Simulation summary

the aqueous oxidation of the Si-Si bond of SiH(OSiH3)(SiH3)-SiH3 (a cluster model of silicon's native oxide) by peracetic acid (explicit solvation by 3 extra waters, 1 molar etchant, oxidation in more than one elementary step) was studied in ωB97M-V/SMD//B3LYP-D4 (remark: this method missed its lab check), where its Gibbs energy barrier at 25 °C (largest rise from the reactants or any minimum reached first) equals 87.6 kJ/mol, its log10 of the Eyring rate per bond in s⁻¹ (25 °C, 1 mol/L of etchant) equals -2.6 and its log10 of the second-order Eyring rate constant per bond in L mol⁻¹ s⁻¹ (25 °C, dilute limit) equals -2.6.